Within rSCAN, Cs2RbTcO4 [I-42m] (remark: doubtful: it includes the strain energy of another functional's geometry) is found to have an excess enthalpy over a mechanical mixture of I$\bar{4}$2m Cs$_3$TcO$_4$ and I$\bar{4}$2m Rb$_3$TcO$_4$ of 16.24 meV per atom.